DFT-PBEsol gives tetragonal BaSiClF₅ (I4mm) a cell volume per atom of 21.2 Å³ per atom.
HISS+SOC gives cubic Pd₇Au (Fm-3m) a cell volume per atom of 15.2 Å³ per atom.